Simulation summary

1. Zr₄InSiC₂ in P-6m2: PBEsol lattice constant a 3.310 Å, lattice constant c 14.21 Å, density 6.551 g/cm³, mean distance to the nearest neighbour 2.458 Å
2. Hf₂ZrSSe₅ in Cm, ε_biax = +2% in the (001) plane: HSE06+D3 lattice constant a 6.585 Å, lattice constant b 11.40 Å, lattice constant c 6.245 Å, density 6.199 g/cm³, mean distance to the nearest neighbour 2.619 Å, shortest distance from Hf to its first shell of neighbours 2.542 Å